DFT results

1. zinc-blende ZnS in F-43m, nitrogen substitutional on sulfur (N_S): DD-RSH-CAM (remark: not converged with the cell's size; a lower state may be missing; this method missed its lab check on levels) PL band width W(300 K) for electron capture by the 0 state 0.51 eV
2. wurtzite InN in P63mc, Ti on In's site, charge +1, no free-carrier scattering, averaged over directions: PBEsol (partly with r2SCAN force constants) + T-matrix and Boltzmann transport (remark: the same calculation in r2SCAN missed its lab check on dopants that give free carriers; the defect's scattering is probably a little low; from a small supercell, whose images affect the defect strongly; the host's gap nearly or wholly closes in this functional) phononic thermal conductivity at 300 K with 1 × 10¹⁷ defects per cubic centimeter 112 W/mK, kL (300 K, defect conc. 1e18 cm⁻³) 110 W/mK, lattice thermal conductivity κl (300 K, 1e19 defects/cm³) 98.8 W/mK, lattice heat conductivity for 1 × 10²⁰ defects per cubic centimetre at 300 K 64.8 W/mK, lattice part of the thermal conductivity at 300 K with 1 × 10²¹ defects per cm³ 27.5 W/mK
3. wurtzite AlN in P63mc, P on N's site, net spin 1 μB at charge +3 and 0 μB at charge +2: DD-r2SCAN (remark: the same atoms are lower as another defect) trap level Et − Ev (3+/2+) 0.75 eV, trap depth Ec − Et (3+/2+) 5.90 eV
4. amorphous In-Zn-O with In:Zn = 2:1, O atom (bonded to 4 In; 3.34 Å from the defect) at an O vacancy holding one H (charge -1; as H on metal; the missing O was bonded to 3 In; nearest metals In at 1.7 Å, In at 1.9 Å, In at 2.2 Å, In at 3.3 Å and In at 3.7 Å): HSE06 on r2SCAN geometries (remark: such values missed their lab check; a learned potential made the glass; it may ionize in a larger cell; metals trap two of the electrons, and in HSE06 such forms are almost never as stable as charge +1; the sign means little, as η is near 1) ¹⁷O quadrupole coupling constant (C_Q) 2.11 MHz
5. OH-terminated α-cristobalite SiO2(101) with 4.9 single Si-OH groups per nm², band of the symmetric N-H stretch of NH2 bonded to Hf (one mode per cell) at the reacting site after the step O-HfBr3* + NH3 → O-HfBr2(NH2)* + HBr (earlier: HfBr4 binds at O-H and loses Br as HBr), 1.6 nm² supercell: rev-vdW-DF2 (remark: such values missed their lab check in r2SCAN+rVV10; the product may have lower forms) harmonic wavenumber 3376 cm-1
6. interstitial-type O defect near the interface of an orthorhombic Hf0.5Zr0.5O2(100) layer on non-crystalline SiO2, 0.4 Å into the orthorhombic Hf0.5Zr0.5O2 from interface 2, bonded to 1 Hf + 1 Si + 1 Zr at charge +2, bonded to 1 Hf + 1 Si + 1 Zr at charge -2: HISS (remark: one site in one model; the defect moves or rebonds away from this site; the same calculation in HSE06 missed its lab check) effective electron correlation energy, U_eff, of the defect in charge state 0 2.02 eV, effective electron correlation energy, U_eff, of the defect in charge state -1 -2.06 eV
7. hydrogen interstitial in low-density a-InGaZnO4 with a density of 5.53 g cm⁻³, S8 (168-atom structural model): HSE06 (relaxed in HSE06) + transition-state theory with r2SCAN prefactors (remark: a learned potential made the glass; the activation energy is too high, to judge by measurements) log10 of the diffusion pre-exponential factor D0 in cm²/s, charge state +1, 100 to 400 °C -1.1
8. interstitial O near the interface of SiO2 with the polar 4H-SiC faces, (0001) and (000-1), 0.7 Å into the amorphous SiO2 from interface 1, the Si face, (0001), of 4H-SiC against SiO2, bonded to 1 C + 1 Si at charge +2, bonded to 1 Si at charge -2: r2SCAN meta-GGA (remark: one site in one model; one charge is only metastable; the same calculation in HSE06 missed its lab check) defect level (0/-1) above EV of 4H-SiC 3.18 eV, defect level (0/-2) above EV of 4H-SiC 3.03 eV, defect level (-1/-2) above EV of 4H-SiC 2.88 eV
9. the reaction Mo((CH3)3CN)2(N(CH3)2)2* → Mo(CH3C(CH2)(CH3)N)((CH3)3CN)(N(CH3)2)2* + H* on Mo/Si-terminated tetragonal MoSi2(110): rev-vdW-DF2 (remark: this method puts whole depositions too far uphill) reaction energy E_rxn, non-interacting separate adsorbates -0.05 eV
10. 2-atom Re cluster on hydroxylated monoclinic HfO2(-111), with 2.3 terminal OH and 2.3 bridging OH per nm², putative ground state, reactive adsorption included: r2SCAN+rVV10 (remark: this method missed its lab check; may include a change of the surface itself; it reacts with the surface, and a lower structure may well be missing) average adatom–adatom binding energy per atom of the cluster, isolated-adatom reference (positive = attractive) 1.76 eV
11. Sc in the Σ5 (001) twist grain boundary of BCC Mo, A = 0.99 nm² per solute: r2SCAN meta-GGA (remark: not checked against measurements) solute segregation energy at the as-cleaved fracture surface, no redistribution to more stable sites, relative to a substitutional site in bulk Mo (negative means attraction to the surface) -1.46 eV
12. Ru36Al54O10 as a non-crystalline solid, prepared by the melt-quenching technique: r2SCAN on PBEsol geometries (remark: its elements have begun to separate, so it may depend on the cell's size; a learned potential made the glass) rough relative contribution of ruthenium to the PDOS at the Fermi level 93 %, rough relative contribution of aluminum to the PDOS at the Fermi level 6 %, rough relative contribution of oxygen to the PDOS at the Fermi level 1 %
13. gas-phase abstraction Rh(EtCp)(chd) + CH3 → Rh(cyclo[CH2CHCHCHCHCH])(EtCp) + CH4, chd: 1,3-cyclohexadiene: transition-state theory with Eckart tunneling on PBE0-D3(BJ)//ωB97X-D3(BJ) (remark: not checked against measurements) log10 of the bimolecular rate constant in cm³/(molecule·s) at 100 °C (high-pressure limit) -15.1, log10 of the bimolecular rate constant in cm³/(molecule·s) at 200 °C (high-pressure limit) -14.7, log10 of the bimolecular rate constant in cm³/(molecule·s) at 300 °C (high-pressure limit) -14.5, log10 of the bimolecular rate constant in cm³/(molecule·s) at 400 °C (high-pressure limit) -14.3
14. transition state in the aqueous cleavage of the Ge-O bond of GeH(SiH3)2-OH (a cluster model of SiGe) by H2O2 (keeping its O-O bond), 3 further explicit waters, etchant at 1 mol/L, direct path with no adduct; at this point: Ge-O forms, Ge-O breaks and 4 H transfers: B3LYP-D4/C-PCM Ge–O distance to the leaving group 1.987 Å, imaginary-mode frequency νi (magnitude) 259 cm-1, bond-forming Ge–O distance 2.198 Å, angle between the incoming and leaving groups at the reaction center 169 degrees
15. polar o-phase (Pca21) ZrO2 (100) film with 6 layers of metal ions and vacuum on both sides, spontaneous polarization along c, 1×2 cell, bare surfaces, co-doped with 1 Al (on Zr) and 1 F (on O) per 51 Å², dopants in the outermost cation plane: PBEsol on r2SCAN+rVV10 geometries (remark: not checked against measurements; the doped film is only metastable) E_sol(Al) per Al, corundum and HF absorbed, monoclinic ZrO2 and H2O expelled -1.420 eV per Al, Δ(E_vac,near − E_vac,far) on doping (faces near to and far from the dopants) 0.72 eV
16. the third transition state in the aqueous cleavage of the Si-N bond of Si(OH)3-NHSi(NH2)3 (a cluster model of silicon nitride) by acid hydrolysis with H3O⁺, 3 further explicit waters, etchant at 1 mol/L, associative path; at this point: Si-N breaks: B3LYP-D4/C-PCM Si–N distance to the leaving group 2.366 Å, imaginary-mode frequency νi (magnitude) 158 cm-1